Relaxed structures from a DFT study of Co(Me-amd)2 adsorbed on Si-terminated CoSi2(111) precovered with 2.7 N(CH3)2 per nm²

They can include metastable forms and reference structures, such as a clean host or a free molecule. Learned potentials proposed many of the starting structures, and made any amorphous part.

A slab (C16Co49H42N8Si96), relaxed in rev-vdW-DF2 with the first 72 atoms held:
211
Lattice="13.1029 0 0 -6.5515 11.3475 0 0 0 30" pbc="T T F"
Si 4.368 0 6
Si 10.919 0 6
Si 1.092 1.891 6
Si 7.643 1.891 6
Si -2.184 3.783 6
Si 4.368 3.783 6
Si 1.092 5.674 6
Si 7.643 5.674 6
Si -2.184 7.565 6
Si 4.368 7.565 6
Si -5.46 9.456 6
Si 1.092 9.456 6
Co 2.184 0 6.772
Co 8.735 0 6.772
Co -1.092 1.891 6.772
Co 5.46 1.891 6.772
Co 2.184 3.783 6.772
Co 8.735 3.783 6.772
Co -1.092 5.674 6.772
Co 5.459 5.674 6.772
Co -4.368 7.565 6.772
Co 2.184 7.565 6.772
Co -1.092 9.456 6.772
Co 5.459 9.456 6.772
Si 0 0 7.544
Si 6.551 0 7.544
Si 3.276 1.891 7.544
Si 9.827 1.891 7.544
Si 0 3.783 7.544
Si 6.551 3.783 7.544
Si -3.276 5.674 7.544
Si 3.276 5.674 7.544
Si 0 7.565 7.544
Si 6.551 7.565 7.544
Si -3.276 9.456 7.544
Si 3.276 9.456 7.544
Si 2.184 0 9.088
Si 8.735 0 9.088
Si -1.092 1.891 9.088
Si 5.46 1.891 9.088
Si 2.184 3.783 9.088
Si 8.735 3.783 9.088
Si -1.092 5.674 9.088
Si 5.459 5.674 9.088
Si -4.368 7.565 9.088
Si 2.184 7.565 9.088
Si -1.092 9.456 9.088
Si 5.459 9.456 9.088
Co 0 0 9.861
Co 6.551 0 9.861
Co 3.276 1.891 9.861
Co 9.827 1.891 9.861
Co 0 3.783 9.861
Co 6.551 3.783 9.861
Co -3.276 5.674 9.861
Co 3.276 5.674 9.861
Co 0 7.565 9.861
Co 6.551 7.565 9.861
Co -3.276 9.456 9.861
Co 3.276 9.456 9.861
Si 4.368 0 10.633
Si 10.919 0 10.633
Si 1.092 1.891 10.633
Si 7.643 1.891 10.633
Si -2.184 3.783 10.633
Si 4.368 3.783 10.633
Si 1.092 5.674 10.633
Si 7.643 5.674 10.633
Si -2.184 7.565 10.633
Si 4.368 7.565 10.633
Si -5.46 9.456 10.633
Si 1.092 9.456 10.633
Si 13.084 0.005 12.153
Si 3.279 1.884 12.182
Si 9.81 1.903 12.173
Si -0.009 3.766 12.157
Si 6.539 3.789 12.172
Si 3.308 5.657 12.189
Si 9.832 5.652 12.188
Si -0.002 7.554 12.178
Si 6.547 7.564 12.171
Si -3.256 9.46 12.183
Si 3.278 9.463 12.188
Si 0.005 11.337 12.174
Co 7.619 1.898 12.917
Co 1.108 5.649 12.894
Co 7.634 9.468 12.893
Co 10.916 0.034 12.951
Co 1.059 1.884 12.961
Co -2.163 3.745 13.019
Co 4.385 3.768 12.993
Co 7.618 5.678 12.954
Co -2.181 7.563 12.963
Co 4.385 7.565 12.961
Co 1.071 9.443 12.955
Co -2.145 11.344 12.982
Si -1.074 5.669 13.646
Si 8.72 0.003 13.673
Si 2.186 3.772 13.7
Si 8.725 3.794 13.672
Si 2.191 7.549 13.667
Si -4.374 7.577 13.659
Si 5.464 9.485 13.703
Si -4.349 11.335 13.656
Si 5.468 1.888 13.776
Si 11.987 1.871 13.808
Si 5.453 5.675 13.787
Si -1.095 9.431 13.794
Si 0.985 1.801 15.169
Si 7.64 1.938 15.182
Si 1.114 5.653 15.165
Si -5.455 9.494 15.172
Si 10.901 0.032 15.251
Si 4.398 3.79 15.295
Si 7.633 5.711 15.267
Si -2.183 7.51 15.295
Si 4.423 7.617 15.263
Si 1.075 9.445 15.257
Si -2.1 11.33 15.284
Si -2.115 3.695 15.371
Co -1.04 5.601 15.909
Co 8.696 7.566 15.934
Co -4.302 11.31 15.92
Co 8.704 0.016 15.96
Co 2.135 3.76 15.999
Co 8.765 3.821 15.953
Co 2.209 7.562 15.956
Co 5.5 9.582 16.034
Co 5.529 1.864 16.189
Co 5.434 5.68 16.182
Co -1.098 9.388 16.207
Co 11.992 1.75 16.48
Si 3.34 1.86 16.597
Si 9.712 1.913 16.578
Si 3.171 5.637 16.571
Si 0.042 7.435 16.599
Si -3.356 9.405 16.559
Si 3.277 9.47 16.583
Si 6.636 3.82 16.665
Si 6.558 7.689 16.711
Si 0.058 11.315 16.722
Si -3.26 5.678 16.802
Si -0.025 3.766 16.929
Si -6.266 11.134 17.157
Co 1.313 1.846 17.353
N 6.123 2.812 18.091
N 5.881 6.62 18.061
N -0.561 10.306 18.122
H 4.256 3.783 18.35
H 7.751 5.694 18.313
H 4.16 0.016 18.368
H 8.006 1.88 18.389
H 4.044 7.653 18.383
H 1.29 9.302 18.401
N 11.505 1.844 18.485
H -2.185 7.768 18.486
H 4.114 11.267 18.451
N -3.077 5.864 18.564
N -0.466 3.853 18.722
C 4.962 3.154 18.908
H 0.946 5.369 18.923
C 6.886 5.991 18.912
C 4.73 6.97 18.902
H 5.735 9.181 18.85
N -6.03 10.73 18.945
C -1.69 10.748 18.949
C 7.128 2.199 18.965
C 0.419 9.631 18.982
H 9.549 3.888 19.056
C 10.833 0.734 19.166
H 4.455 2.228 19.21
H 4.169 6.058 19.169
C -2.808 7.156 19.157
N 1.494 1.446 19.25
C -1.15 2.831 19.267
H -2.236 9.874 19.343
H 6.468 5.115 19.425
H -3.733 7.733 19.374
H 6.702 1.323 19.479
C 9.694 4.861 19.546
C 0.059 4.992 19.46
H -0.673 5.813 19.495
H -0.041 8.747 19.457
C 6.494 9.548 19.549
H 9.846 1.032 19.567
H 2.276 3.348 19.577
C 1.176 0.265 19.741
H 7.451 2.924 19.736
H 7.231 6.697 19.691
H 7.24 8.749 19.709
H 5.265 3.686 19.832
H 5.07 7.441 19.842
H 0.765 10.318 19.779
H -1.329 11.336 19.817
H 11.432 0.337 20
C 2.075 2.436 20.149
H 8.772 5.103 20.115
H -2.261 7.033 20.113
H -2.606 4.787 20.296
H 0.376 4.733 20.48
H 6.001 9.765 20.512
H 3.023 2.102 20.605
C -1.348 2.736 20.76
H 10.704 2.534 21.007
H 1.389 2.687 20.977
C -5.029 11.197 21.149
H -0.758 1.896 21.16
H -4.78 10.128 21.188
H -1.045 3.647 21.282
H 2.379 0.416 21.533
H 0.681 0.013 21.844

A slab (C16Co49H42N8Si96), relaxed in rev-vdW-DF2 with the first 72 atoms held:
211
Lattice="13.1029 0 0 -6.5515 11.3475 0 0 0 30" pbc="T T F"
Si 4.368 0 6
Si 10.919 0 6
Si 1.092 1.891 6
Si 7.643 1.891 6
Si -2.184 3.783 6
Si 4.368 3.783 6
Si 1.092 5.674 6
Si 7.643 5.674 6
Si -2.184 7.565 6
Si 4.368 7.565 6
Si -5.46 9.456 6
Si 1.092 9.456 6
Co 2.184 0 6.772
Co 8.735 0 6.772
Co -1.092 1.891 6.772
Co 5.46 1.891 6.772
Co 2.184 3.783 6.772
Co 8.735 3.783 6.772
Co -1.092 5.674 6.772
Co 5.459 5.674 6.772
Co -4.368 7.565 6.772
Co 2.184 7.565 6.772
Co -1.092 9.456 6.772
Co 5.459 9.456 6.772
Si 0 0 7.544
Si 6.551 0 7.544
Si 3.276 1.891 7.544
Si 9.827 1.891 7.544
Si 0 3.783 7.544
Si 6.551 3.783 7.544
Si -3.276 5.674 7.544
Si 3.276 5.674 7.544
Si 0 7.565 7.544
Si 6.551 7.565 7.544
Si -3.276 9.456 7.544
Si 3.276 9.456 7.544
Si 2.184 0 9.088
Si 8.735 0 9.088
Si -1.092 1.891 9.088
Si 5.46 1.891 9.088
Si 2.184 3.783 9.088
Si 8.735 3.783 9.088
Si -1.092 5.674 9.088
Si 5.459 5.674 9.088
Si -4.368 7.565 9.088
Si 2.184 7.565 9.088
Si -1.092 9.456 9.088
Si 5.459 9.456 9.088
Co 0 0 9.861
Co 6.551 0 9.861
Co 3.276 1.891 9.861
Co 9.827 1.891 9.861
Co 0 3.783 9.861
Co 6.551 3.783 9.861
Co -3.276 5.674 9.861
Co 3.276 5.674 9.861
Co 0 7.565 9.861
Co 6.551 7.565 9.861
Co -3.276 9.456 9.861
Co 3.276 9.456 9.861
Si 4.368 0 10.633
Si 10.919 0 10.633
Si 1.092 1.891 10.633
Si 7.643 1.891 10.633
Si -2.184 3.783 10.633
Si 4.368 3.783 10.633
Si 1.092 5.674 10.633
Si 7.643 5.674 10.633
Si -2.184 7.565 10.633
Si 4.368 7.565 10.633
Si -5.46 9.456 10.633
Si 1.092 9.456 10.633
Si 13.089 0.007 12.157
Si 3.264 1.863 12.181
Si 9.806 1.899 12.166
Si 0.004 3.789 12.168
Si 6.546 3.778 12.162
Si -3.243 5.662 12.182
Si 3.286 5.66 12.185
Si 0.002 7.553 12.18
Si 6.531 7.575 12.178
Si -3.255 9.467 12.183
Si 3.266 9.475 12.184
Si -0.005 11.315 12.18
Co 7.61 1.877 12.922
Co 4.381 3.748 12.942
Co 1.103 5.673 12.948
Co 7.649 5.681 12.909
Co -5.462 9.474 12.905
Co 10.92 0.043 12.954
Co 1.055 1.887 12.957
Co -2.156 3.744 12.996
Co -2.166 7.577 12.967
Co 4.342 7.579 12.955
Co 1.078 9.424 12.977
Co -2.154 11.344 13.004
Si 8.721 3.785 13.614
Si 5.459 5.672 13.648
Si -4.361 7.584 13.638
Si 2.191 3.765 13.668
Si -1.092 5.67 13.705
Si 5.458 9.479 13.681
Si -4.359 11.344 13.692
Si 2.171 11.34 13.663
Si 5.457 1.881 13.777
Si 12.011 1.885 13.802
Si 2.182 7.55 13.775
Si -1.085 9.446 13.806
Si 10.97 0.054 15.241
Si 1.02 1.821 15.218
Si 7.613 1.889 15.191
Si 4.391 3.752 15.231
Si 1.094 5.665 15.241
Si 7.684 5.728 15.21
Si 7.605 9.513 15.197
Si 10.948 3.723 15.322
Si -2.193 7.558 15.29
Si 4.344 7.621 15.262
Si 1.091 9.406 15.274
Si -2.171 11.336 15.311
Co 2.138 3.734 15.942
Co 8.729 3.776 15.869
Co 5.448 5.693 15.924
Co -4.37 7.624 15.909
Co 2.209 11.319 15.946
Co 2.189 0.001 15.98
Co -1.129 5.614 16.006
Co 5.447 9.537 15.99
Co 5.507 1.894 16.235
Co 2.174 7.539 16.203
Co -1.065 9.424 16.219
Co 12.027 1.77 16.527
Si 9.724 1.901 16.514
Si 3.274 5.576 16.537
Si 6.557 7.596 16.528
Si 3.319 1.905 16.633
Si 6.626 3.904 16.608
Si -0.035 7.423 16.645
Si 0.092 11.327 16.578
Si -3.385 9.469 16.723
Si 3.329 9.51 16.732
Si 0.016 3.806 16.774
Si 9.756 5.693 16.763
Si -6.357 11.132 17.094
Co 1.317 1.879 17.555
N 6.139 2.966 18.081
N 2.679 8.451 18.093
N -2.163 9.483 18.089
H 4.369 0.248 18.346
H 7.932 1.856 18.305
H 4.28 3.95 18.4
H 4.438 7.29 18.392
H -2.191 7.391 18.401
H 0.903 9.583 18.359
H 10.522 0.136 18.549
N 11.685 1.881 18.534
N 9.448 5.584 18.507
H 7.418 6.157 18.454
N 0.192 3.53 18.631
H 1.664 4.988 18.712
H 5.429 9.188 18.665
C 7.135 2.292 18.918
H -1.747 4.889 18.893
C 3.55 7.628 18.941
C 1.62 8.998 18.949
N 6.912 10.588 18.873
C -2.013 10.677 18.923
C 5.151 3.595 18.966
C -2.092 8.317 18.972
C 10.814 0.94 19.239
C 8.22 5.937 19.172
N 1.671 1.08 19.29
C -0.737 2.73 19.266
H 2.994 6.736 19.282
C 0.857 4.614 19.36
C -2.681 5.081 19.432
H 1.083 8.171 19.447
C 6.181 9.457 19.413
H -0.994 10.71 19.351
H 6.648 1.485 19.494
H 5.599 4.457 19.496
H -1.131 8.31 19.513
H 9.886 1.43 19.587
H 7.589 3.006 19.633
H 0.165 5.452 19.557
H 6.818 8.569 19.574
H 2.736 2.802 19.728
H 4.829 2.859 19.715
H -2.908 8.357 19.721
H 2.058 9.651 19.73
C -5.385 11.283 19.702
H 7.879 5.112 19.83
H 8.352 6.832 19.822
H 3.86 8.195 19.838
H -2.735 10.637 19.757
H 10.068 4.146 19.913
H 11.32 0.488 20.107
C 2.502 1.847 20.202
H -2.474 5.809 20.25
H 1.298 4.277 20.308
H 3.461 1.343 20.42
H 5.673 9.707 20.362
C -0.886 2.803 20.761
H -4.961 9.638 21.03
H 11.19 2.575 21.069
C -5.11 10.726 21.078
H -0.224 2.062 21.24
H 2.003 2.052 21.168
H -0.625 3.792 21.15
H -4.224 11.177 21.536
H -5.966 10.902 21.752

A slab (C16Co49H42N8Si96), relaxed in rev-vdW-DF2 with the first 72 atoms held:
211
Lattice="13.1029 0 0 -6.5515 11.3475 0 0 0 30" pbc="T T F"
Si 4.368 0 6
Si 10.919 0 6
Si 1.092 1.891 6
Si 7.643 1.891 6
Si -2.184 3.783 6
Si 4.368 3.783 6
Si 1.092 5.674 6
Si 7.643 5.674 6
Si -2.184 7.565 6
Si 4.368 7.565 6
Si -5.46 9.456 6
Si 1.092 9.456 6
Co 2.184 0 6.772
Co 8.735 0 6.772
Co -1.092 1.891 6.772
Co 5.46 1.891 6.772
Co 2.184 3.783 6.772
Co 8.735 3.783 6.772
Co -1.092 5.674 6.772
Co 5.459 5.674 6.772
Co -4.368 7.565 6.772
Co 2.184 7.565 6.772
Co -1.092 9.456 6.772
Co 5.459 9.456 6.772
Si 0 0 7.544
Si 6.551 0 7.544
Si 3.276 1.891 7.544
Si 9.827 1.891 7.544
Si 0 3.783 7.544
Si 6.551 3.783 7.544
Si -3.276 5.674 7.544
Si 3.276 5.674 7.544
Si 0 7.565 7.544
Si 6.551 7.565 7.544
Si -3.276 9.456 7.544
Si 3.276 9.456 7.544
Si 2.184 0 9.088
Si 8.735 0 9.088
Si -1.092 1.891 9.088
Si 5.46 1.891 9.088
Si 2.184 3.783 9.088
Si 8.735 3.783 9.088
Si -1.092 5.674 9.088
Si 5.459 5.674 9.088
Si -4.368 7.565 9.088
Si 2.184 7.565 9.088
Si -1.092 9.456 9.088
Si 5.459 9.456 9.088
Co 0 0 9.861
Co 6.551 0 9.861
Co 3.276 1.891 9.861
Co 9.827 1.891 9.861
Co 0 3.783 9.861
Co 6.551 3.783 9.861
Co -3.276 5.674 9.861
Co 3.276 5.674 9.861
Co 0 7.565 9.861
Co 6.551 7.565 9.861
Co -3.276 9.456 9.861
Co 3.276 9.456 9.861
Si 4.368 0 10.633
Si 10.919 0 10.633
Si 1.092 1.891 10.633
Si 7.643 1.891 10.633
Si -2.184 3.783 10.633
Si 4.368 3.783 10.633
Si 1.092 5.674 10.633
Si 7.643 5.674 10.633
Si -2.184 7.565 10.633
Si 4.368 7.565 10.633
Si -5.46 9.456 10.633
Si 1.092 9.456 10.633
Si 6.552 0.012 12.176
Si 13.098 0.005 12.165
Si 3.296 1.898 12.185
Si 9.832 1.877 12.172
Si -0.018 3.759 12.176
Si 6.545 3.792 12.175
Si 3.295 5.697 12.183
Si 9.836 5.652 12.193
Si 0.001 7.545 12.169
Si 6.559 7.564 12.183
Si 3.262 9.442 12.171
Si -3.283 9.469 12.182
Co 1.095 1.885 12.926
Co 7.649 1.917 12.928
Co 1.095 5.642 12.912
Co -2.171 7.578 12.937
Co 1.061 9.447 12.942
Co 4.37 11.322 12.928
Co 10.916 3.742 12.984
Co 4.374 3.818 12.963
Co 7.641 5.658 12.966
Co 4.397 7.591 12.986
Co 7.624 9.483 12.958
Co -2.167 11.342 12.962
Si 2.172 7.55 13.646
Si -4.361 7.57 13.636
Si 2.175 11.345 13.636
Si 2.205 0.015 13.72
Si 12.021 1.847 13.744
Si 5.464 1.914 13.697
Si 2.194 3.759 13.716
Si -1.094 5.66 13.672
Si 8.744 3.776 13.764
Si 5.465 5.694 13.77
Si -1.107 9.456 13.768
Si 5.471 9.475 13.779
Si 1.092 1.853 15.209
Si 7.658 1.875 15.209
Si 1.107 5.572 15.19
Si -2.134 7.555 15.229
Si 1.009 9.412 15.232
Si 4.32 11.29 15.194
Si 4.41 0.009 15.272
Si 10.93 3.639 15.286
Si 4.383 3.822 15.274
Si 7.656 5.625 15.257
Si 4.361 7.617 15.281
Si -5.491 9.573 15.262
Co 2.147 7.526 15.92
Co -4.368 7.587 15.897
Co 2.142 11.314 15.906
Co 2.25 0.054 16.049
Co 5.451 1.942 16.007
Co 2.221 3.663 16.044
Co -1.086 5.602 15.969
Co 12.061 1.671 16.089
Co 8.733 3.74 16.161
Co 5.473 5.779 16.16
Co -1.105 9.432 16.214
Co 5.484 9.619 16.259
Si -3.255 5.721 16.514
Si 6.609 7.685 16.513
Si 6.552 0.062 16.597
Si 3.198 5.67 16.568
Si 3.147 9.436 16.613
Si -3.332 9.472 16.576
Si 9.856 1.762 16.685
Si -0.059 3.77 16.67
Si 6.541 3.788 16.674
Si 0.046 7.413 16.692
Si 3.359 1.776 17.027
Si -6.24 11.271 17.177
Co 0.993 2.187 17.754
N 6.104 4.919 18.049
N 9.191 2.775 18.06
N -0.549 8.456 18.075
N 4.143 9.48 18.12
H 7.375 1.695 18.323
H 7.989 5.89 18.252
H -2.384 7.419 18.341
H 4.349 7.378 18.284
H 1.276 9.504 18.327
H -2.06 3.76 18.372
H 4.246 4.019 18.376
H 7.889 8.851 18.423
H 10.746 0.225 18.497
H -2.04 11.116 18.712
N 3.554 1.602 18.898
C 8.141 2.209 18.916
C 10.136 3.485 18.923
C 5.047 4.49 18.949
C 7.111 5.619 18.85
C -1.618 7.934 18.935
C 4.234 8.259 18.927
C 0.454 9.099 18.931
N -5.985 10.72 18.949
C 3.973 10.63 19.019
N 2.042 3.276 19.085
H 0.742 4.915 19.104
H 9.678 4.405 19.326
H 2.438 5.349 19.291
H 6.672 6.541 19.268
C -5.406 9.444 19.326
H 2.942 10.67 19.416
C 4.4 0.568 19.462
N 0.163 1.55 19.488
H 7.659 3.008 19.503
H 4.638 5.359 19.496
H 3.322 8.126 19.542
H -2.093 8.764 19.486
H -0.006 9.933 19.491
H 8.58 1.485 19.629
C 1.681 4.595 19.578
H 5.1 8.325 19.606
H 5.415 0.932 19.714
C 3.001 2.569 19.655
H 5.45 3.775 19.691
H 7.435 4.987 19.698
H -1.202 7.216 19.67
H 0.864 8.371 19.658
H 10.411 2.833 19.767
H -4.438 9.577 19.843
C 0.344 0.308 19.889
H 4.665 10.531 19.868
H -0.516 3.453 20.027
H 7.035 8.846 19.976
H 3.945 0.126 20.366
C -0.274 2.5 20.5
H 1.545 4.633 20.673
H -1.179 2.148 21.025
C 3.456 2.783 21.077
H 4.464 2.387 21.247
H 0.497 2.687 21.27
H 3.45 3.846 21.346
C -6.271 11.289 21.351
H 7.021 10.225 21.522
H 12.393 0.184 21.766
H 2.771 2.264 21.77
H 1.016 0.521 21.932

A slab (C16Co49H42N8Si96), relaxed in rev-vdW-DF2 with the first 72 atoms held:
211
Lattice="13.1029 0 0 -6.5515 11.3475 0 0 0 30" pbc="T T F"
Si 4.368 0 6
Si 10.919 0 6
Si 1.092 1.891 6
Si 7.643 1.891 6
Si -2.184 3.783 6
Si 4.368 3.783 6
Si 1.092 5.674 6
Si 7.643 5.674 6
Si -2.184 7.565 6
Si 4.368 7.565 6
Si -5.46 9.456 6
Si 1.092 9.456 6
Co 2.184 0 6.772
Co 8.735 0 6.772
Co -1.092 1.891 6.772
Co 5.46 1.891 6.772
Co 2.184 3.783 6.772
Co 8.735 3.783 6.772
Co -1.092 5.674 6.772
Co 5.459 5.674 6.772
Co -4.368 7.565 6.772
Co 2.184 7.565 6.772
Co -1.092 9.456 6.772
Co 5.459 9.456 6.772
Si 0 0 7.544
Si 6.551 0 7.544
Si 3.276 1.891 7.544
Si 9.827 1.891 7.544
Si 0 3.783 7.544
Si 6.551 3.783 7.544
Si -3.276 5.674 7.544
Si 3.276 5.674 7.544
Si 0 7.565 7.544
Si 6.551 7.565 7.544
Si -3.276 9.456 7.544
Si 3.276 9.456 7.544
Si 2.184 0 9.088
Si 8.735 0 9.088
Si -1.092 1.891 9.088
Si 5.46 1.891 9.088
Si 2.184 3.783 9.088
Si 8.735 3.783 9.088
Si -1.092 5.674 9.088
Si 5.459 5.674 9.088
Si -4.368 7.565 9.088
Si 2.184 7.565 9.088
Si -1.092 9.456 9.088
Si 5.459 9.456 9.088
Co 0 0 9.861
Co 6.551 0 9.861
Co 3.276 1.891 9.861
Co 9.827 1.891 9.861
Co 0 3.783 9.861
Co 6.551 3.783 9.861
Co -3.276 5.674 9.861
Co 3.276 5.674 9.861
Co 0 7.565 9.861
Co 6.551 7.565 9.861
Co -3.276 9.456 9.861
Co 3.276 9.456 9.861
Si 4.368 0 10.633
Si 10.919 0 10.633
Si 1.092 1.891 10.633
Si 7.643 1.891 10.633
Si -2.184 3.783 10.633
Si 4.368 3.783 10.633
Si 1.092 5.674 10.633
Si 7.643 5.674 10.633
Si -2.184 7.565 10.633
Si 4.368 7.565 10.633
Si -5.46 9.456 10.633
Si 1.092 9.456 10.633
Si 6.553 0.007 12.181
Si 13.095 0.008 12.163
Si 3.295 1.894 12.185
Si 9.818 1.89 12.172
Si -0.022 3.76 12.177
Si 6.545 3.791 12.178
Si 3.285 5.685 12.183
Si 9.832 5.657 12.193
Si 0.006 7.549 12.173
Si 6.555 7.561 12.187
Si 3.256 9.444 12.174
Si -3.265 9.47 12.178
Co 1.093 1.888 12.927
Co 7.645 1.911 12.937
Co 1.091 5.642 12.916
Co -2.167 7.58 12.938
Co -5.458 9.482 12.93
Co 4.354 11.342 12.91
Co 4.373 3.812 12.961
Co 10.909 3.751 12.982
Co 7.638 5.659 12.974
Co 4.379 7.576 12.969
Co 1.061 9.447 12.962
Co -2.166 11.342 12.97
Si -4.357 7.572 13.633
Si 2.204 0.016 13.716
Si 5.461 1.91 13.705
Si 12.014 1.854 13.735
Si 2.193 3.758 13.716
Si -1.095 5.663 13.672
Si 2.171 7.549 13.664
Si 5.466 9.473 13.685
Si 2.173 11.343 13.661
Si 8.737 3.774 13.771
Si 5.456 5.695 13.773
Si -1.1 9.456 13.787
Si 1.079 1.849 15.208
Si 7.657 1.865 15.223
Si 1.108 5.572 15.194
Si -2.136 7.554 15.23
Si -5.44 9.542 15.217
Si 4.297 11.304 15.182
Si 4.399 0 15.283
Si 10.915 3.643 15.284
Si 4.379 3.812 15.271
Si 7.644 5.618 15.268
Si 4.356 7.628 15.285
Si 1.043 9.411 15.28
Co 2.151 7.521 15.94
Co -4.366 7.569 15.899
Co 2.148 11.314 15.945
Co 5.442 1.93 16.014
Co 2.219 3.653 16.044
Co -1.086 5.604 15.966
Co 5.506 9.596 16.002
Co 2.228 0.046 16.054
Co 12.041 1.696 16.075
Co 8.724 3.732 16.168
Co 5.458 5.761 16.155
Co -1.115 9.425 16.219
Si -3.255 5.707 16.507
Si 6.578 7.69 16.491
Si 6.547 0.052 16.612
Si 3.196 5.66 16.567
Si -3.344 9.467 16.59
Si 9.861 1.76 16.724
Si -0.063 3.77 16.663
Si 6.531 3.78 16.681
Si 0.043 7.413 16.711
Si 3.211 9.438 16.736
Si 3.342 1.76 17.035
Si -6.329 11.253 17.095
Co 0.97 2.162 17.731
N 9.179 2.801 18.073
N 6.082 4.909 18.052
N -0.602 8.443 18.082
H 7.944 5.924 18.249
H 7.388 1.684 18.343
H -2.425 7.374 18.323
H -2.073 3.789 18.386
H 4.232 3.99 18.378
H 7.852 8.866 18.373
H 1.217 9.484 18.378
H 4.124 7.356 18.493
N 3.654 9.401 18.456
H 10.256 0.134 18.737
H -2.056 11.102 18.721
C 7.072 5.636 18.849
N 3.529 1.582 18.903
C 8.121 2.25 18.931
C 10.11 3.539 18.929
C -1.679 7.908 18.924
N -6.168 10.682 18.86
C 5.029 4.469 18.952
C 0.366 9.113 18.956
N 2.004 3.246 19.081
H 0.721 4.9 19.078
C 3.841 8.164 19.183
H 9.649 4.476 19.288
H 2.418 5.314 19.302
H 6.609 6.55 19.258
C 7.439 9.378 19.252
C 3.559 10.559 19.319
N 0.087 1.523 19.439
C 4.375 0.552 19.471
H 7.601 3.062 19.463
H 4.612 5.332 19.5
H -2.181 8.735 19.458
H -0.114 9.964 19.469
C 1.647 4.569 19.57
H 5.387 0.921 19.73
H 8.56 1.576 19.69
C 2.964 2.545 19.657
H 5.437 3.755 19.693
H 7.41 5.02 19.704
H -1.263 7.206 19.673
H 2.922 7.847 19.722
H 0.734 8.408 19.727
H 6.656 8.728 19.679
C 0.171 0.262 19.81
H 10.363 2.92 19.804
H 2.575 10.622 19.831
H 4.642 8.279 19.938
H -0.507 3.446 20.009
H -4.842 9.472 19.983
H 4.337 10.512 20.099
H 3.917 0.106 20.37
C -0.314 2.474 20.465
H 1.488 4.604 20.662
H -1.24 2.158 20.973
C 3.411 2.765 21.079
H 0.457 2.608 21.246
H 4.42 2.375 21.256
H 3.398 3.829 21.345
C 6.615 11.203 21.26
H 6.539 10.119 21.381
H 12.288 0.315 21.734
H 0.946 0.204 21.823
H 2.725 2.245 21.77
